Computed values

Task: estimate the PBE result for GdPtHgCd in F-43m.
Answer: E$_{form}$ -0.57 eV per atom

Task: estimate the r²SCAN result for NbO$_4$Zr in Pmn2$_1$.
Answer: E$_{form}$ -3.22 eV per atom

Task: estimate the MACE-MPA-0 (machine-learned potential) result for WSTe in P63mc (remark: doubtful: it includes the strain energy of another functional's geometry).
Answer: E$_{form}$ -0.37 eV per atom

Q: What does PET-OMat-S (machine-learned potential) give for CoFe$_2$Pt in I4/mmm?
A: The E$_{form}$ is -0.09 eV per atom.